We ran r2SCAN on Si-site Mg at the symmetric tilt grain boundary with (114) boundary plane and [1-10] tilt axis in C11b WSi2 (solute on the Si site 3.0 Å away from the interface plane, boundary area of 0.82 nm² per solute atom) (remark: not checked against measurements) and found that its ΔE_seg from a substitutional site in bulk WSi2 (negative = attractive) is 0.24 eV.
When Si on the W site at the coincidence interface between tetragonal WSi2(110) and Ta-terminated TaN(0001) in the WC structure (antisite on the most compressed W site, 1 antisite per 0.71 nm², 4:9 surface-cell match, 0.2° rotation, TaN strained 3.1% and 2.3%) is calculated with r2SCAN (remark: not checked against measurements; an idealized interface, with no sites tried inside the TaN), the ΔE_seg from a substitutional site in bulk WSi2 (negative = attractive) is -0.67 eV.